Y6C3S2 (space group C2/m, #12) | DFT (r2SCAN) | elastic constant (C44) 65.0 GPa | elastic constant (C55) 67.0 GPa | elastic constant (C66) 69.3 GPa | elastic constant (C15) -10.1 GPa | elastic constant (C25) 11.5 GPa | elastic constant (C35) 0.7 GPa
YSc5Rh6 (space group Cmmm, #65) | DFT (r2SCAN) | elastic constant (C11) 215 GPa | elastic constant (C12) 110 GPa | elastic constant (C13) 107 GPa | elastic constant (C22) 215 GPa | elastic constant (C23) 105 GPa | elastic constant (C33) 217 GPa
SrNi2Al3 (space group Cmcm) | DFT (r2SCAN) | elastic constant (C11) 125 GPa | elastic constant (C12) 78.4 GPa | elastic constant (C13) 37.7 GPa | elastic constant (C22) 156 GPa | elastic constant (C23) 55.5 GPa | elastic constant (C33) 206 GPa
Cs2Cu2TiS4 (space group P42/mcm) | r²SCAN+rVV10 | elastic constant (C11) 83.0 GPa | elastic constant (C12) 17.9 GPa | elastic constant (C13) 24.9 GPa | elastic constant (C33) 58.5 GPa | elastic constant (C44) 24.2 GPa | elastic constant (C66) 25.5 GPa
Ti3Ni2RhGa3 (space group P-62m, #189) | DFT (r2SCAN) | elastic constant (C11) 284 GPa | elastic constant (C12) 113 GPa | elastic constant (C13) 131 GPa | elastic constant (C33) 194 GPa | elastic constant (C44) 80.7 GPa
C7H2AgI3O2 (space group P21/c, #14) | r²SCAN+rVV10 | elastic constant (C11) 18.5 GPa | elastic constant (C12) 11.8 GPa | elastic constant (C13) 12.5 GPa | elastic constant (C22) 28.2 GPa | elastic constant (C23) 12.7 GPa | elastic constant (C33) 38.5 GPa
W2Mo9 (space group C2/m, #12) | DFT (r2SCAN) | elastic constant (C44) 113 GPa | elastic constant (C55) 133 GPa | elastic constant (C66) 114 GPa | elastic constant (C15) -24.6 GPa | elastic constant (C25) -0.9 GPa | elastic constant (C35) 26.1 GPa
RbGaH2AsO4F3 (space group C2/c, #15) | DFT (r2SCAN) | elastic constant (C44) 11.7 GPa | elastic constant (C55) 24.0 GPa | elastic constant (C66) 11.2 GPa | elastic constant (C15) -4.5 GPa | elastic constant (C25) 5.4 GPa | elastic constant (C35) -14.0 GPa
ZnNiGe2O6 (space group C2/c, #15) | r²SCAN+U | elastic constant (C11) 216 GPa | elastic constant (C12) 82.4 GPa | elastic constant (C13) 82.4 GPa | elastic constant (C22) 193 GPa | elastic constant (C23) 108 GPa | elastic constant (C33) 266 GPa
Ti3Ge (space group I-4, #82) | DFT (r2SCAN) | elastic constant (C16) 15.8 GPa
NiS2F2 (space group P-1, #2) | r²SCAN+rVV10 | elastic constant (C44) 24.0 GPa | elastic constant (C55) 25.3 GPa | elastic constant (C66) 7.5 GPa | elastic constant (C14) 0.4 GPa | elastic constant (C15) 0.3 GPa | elastic constant (C16) 0.3 GPa
Mg7Pd2In2 (space group Immm, #71) | DFT (r2SCAN) | elastic constant (C44) 35.2 GPa | elastic constant (C55) 46.5 GPa | elastic constant (C66) 25.2 GPa
HgV2(P2O7)2 (space group P-1, #2) | r²SCAN+U | elastic constant (C45) -15.8 GPa | elastic constant (C46) -8.4 GPa | elastic constant (C56) 16.0 GPa
Bi3CoO7 (space group Ama2, #40) | r²SCAN+U | elastic constant (C44) 54.6 GPa | elastic constant (C55) 37.8 GPa | elastic constant (C66) 58.7 GPa
C8H4O8Pb2 (space group P-1, #2) | r²SCAN+rVV10 | elastic constant (C24) 8.9 GPa | elastic constant (C25) 2.7 GPa | elastic constant (C26) -2.3 GPa | elastic constant (C34) -1.1 GPa | elastic constant (C35) 9.0 GPa | elastic constant (C36) 2.5 GPa
Rb2SnAs2 (space group Ibam) | r²SCAN+rVV10 | elastic constant (C11) 33.2 GPa | elastic constant (C12) 16.3 GPa | elastic constant (C13) 10.5 GPa | elastic constant (C22) 39.3 GPa | elastic constant (C23) 5.7 GPa | elastic constant (C33) 53.8 GPa
Ir2Ga5 (space group C2/c, #15) | DFT (r2SCAN) | elastic constant (C11) 222 GPa | elastic constant (C12) 65.8 GPa | elastic constant (C13) 91.2 GPa | elastic constant (C22) 210 GPa | elastic constant (C23) 88.4 GPa | elastic constant (C33) 222 GPa
HfRu4Al3 (space group Pmmm, #47) | DFT (r2SCAN) | elastic constant (C44) 100 GPa | elastic constant (C55) 119 GPa | elastic constant (C66) 110 GPa
Sc2Zr4In3 (space group C2/m, #12) | DFT (r2SCAN) | elastic constant (C44) 66.7 GPa | elastic constant (C55) 43.7 GPa | elastic constant (C66) 54.1 GPa | elastic constant (C15) 4.6 GPa | elastic constant (C25) 20.3 GPa | elastic constant (C35) -23.5 GPa
La2MgBi4 (space group P-4m2) | r²SCAN+rVV10 | elastic constant (C11) 90.3 GPa | elastic constant (C12) 48.3 GPa | elastic constant (C13) 37.7 GPa | elastic constant (C33) 45.0 GPa | elastic constant (C44) 29.4 GPa | elastic constant (C66) 44.7 GPa
Y4Au3Si (space group Pmm2, #25) | DFT (r2SCAN) | elastic constant (C11) 112 GPa | elastic constant (C12) 87.2 GPa | elastic constant (C13) 50.7 GPa | elastic constant (C22) 124 GPa | elastic constant (C23) 77.3 GPa | elastic constant (C33) 141 GPa
SrRh2InGe (space group P4/nmm, #129) | DFT (r2SCAN) | elastic constant (C11) 155 GPa | elastic constant (C12) 73.8 GPa | elastic constant (C13) 91.8 GPa | elastic constant (C33) 157 GPa | elastic constant (C44) 41.6 GPa | elastic constant (C66) 50.8 GPa
SbAs3 (space group R-3m, #166) | r²SCAN+rVV10 | elastic constant (C11) 100 GPa | elastic constant (C12) 25.5 GPa | elastic constant (C13) 33.7 GPa | elastic constant (C33) 31.9 GPa | elastic constant (C44) 33.5 GPa | elastic constant (C14) 21.7 GPa
V7O13 (space group P1) | r²SCAN+U | elastic constant (C44) 84.4 GPa | elastic constant (C55) 109 GPa | elastic constant (C66) 106 GPa | elastic constant (C14) 16.8 GPa | elastic constant (C15) -15.9 GPa | elastic constant (C16) 12.3 GPa